alpha-LiAlO2 in R-3m by evGW0 from r2SCAN => evGW0 direct band gap 10.57 eV
monoclinic Ho3Cu7Si4 in C2/m by DFT (r2SCAN) (remark: 4f levels left out) => theoretical band gap 0.0 eV